| Crystal | Space group | System | Functional | Remark | Result |
|---|---|---|---|---|---|
| Cu6 Se8 Si1 W1 | F-43m | - | r²SCAN+rVV10 | - | bulk modulus 60 GPa |
| Cs1 Nb16 Si4 Te16 | P4/m | - | r²SCAN+rVV10 | - | bulk modulus 29 GPa |
| In10 Mg1 Se6 Sn1 Te12 | P1 | - | r²SCAN+rVV10 | - | net magnetic moment 0.00 μB per atom |
| K2 O6 Si2 Sr1 | C2/m | - | r2SCAN | - | density 2.92 g/cm³; cohesive energy 5.52 eV/atom |
| Co4Al5Si | P3m1 | - | r2SCAN | the magnetic order is undecided | largest atomic moment 0.39 μB; magnetisation 0.10 T; size of the spin polarisation at Fermi level 24 %; lead of parallel spins over the best other order 2 meV per magnetic atom |
| Ta3B2C2 | P-6m2 | - | r2SCAN | - | shear modulus 179 GPa; Young's modulus 454 GPa |
| (001)-oriented Cs1 N4 O2 Pa3 surface | C2/m | - | r²SCAN+rVV10 | may be polar | surface energy 0.89 J/m² |
| LiCa6LaTi8O24 | Pm | - | PBE0 | - | net magnetic moment 0.00 μB per atom |
| As3 Li1 Si2 | Cc | - | r²SCAN+rVV10 | - | volume 21.1 Å³ per atom |
| Ac2Al9 | I4/mmm | - | r2SCAN | - | volume 22.2 Å³ per atom |
| (331)-oriented L21 Ni2NbSn surface | - | ISPIN = 1 | r2SCAN | - | surface energy 1.51 J/m² |
| (100)-oriented Ba1 Hf1 N2 surface | P4/nmm | - | r²SCAN+rVV10 | - | semilocal ionisation energy 2.99 eV; semilocal electron affinity 1.37 eV |
| MgTiPd2 | Fm-3m | (221) surface | r2SCAN | - | work function 3.99 eV |
| Cu6 F42 Mn1 Sb6 Si1 | R-3 | - | r2SCAN | - | bulk modulus 14 GPa |
| (0001)-oriented As2 Cd2 Se3 Sr4 surface | P-3m1 | - | r²SCAN+rVV10 | - | surface energy 0.66 J/m² |
| Zr2RuPd2 | I4/mmm | (001) surface | r2SCAN | - | work function 4.58 eV |
| calcium tungsten oxide | I4_1/a | - | r²SCANh | - | calculated band gap 5.53 eV |
| C2 Y2 Zr1 | P-3m1 | - | r²SCAN+rVV10 | - | density 5.24 g/cm³; energy above competing phases 33 meV/atom; cohesive energy 6.65 eV/atom; states at Fermi level 0.25 per eV per atom |
| (110)-oriented Cd4 Ni1 surface | Im-3m | - | r2SCAN | on (110), O next to Cd and Ni, H to Ni | energy of H2O's fragments side by side in r2SCAN -0.47 eV |
| Al1 Cd1 Li1 Mg2 S5 | Cc | - | r²SCAN+rVV10 | - | formation energy -1.38 eV per atom |
| La1 N3 Zr2 | P6_3/mmc | - | r2SCAN | - | formation energy -1.81 eV per atom |
| O3 Sb1 Sc1 | R-3 | scheme: MBD-FI, parts: layers | HSE06+MBD-FI (on r²SCAN+rVV10's structures) | - | exfoliation energy in HSE06+MBD-FI 11.6 meV/Å² |
| Al1 As1 S1 Zn1 | Pmn2_1 | - | HSE06 | - | calculated band gap 2.52 eV |
| B1 Cu1 Mg30 Se32 | C2 | - | HSEsol | - | formation energy -1.31 eV per atom |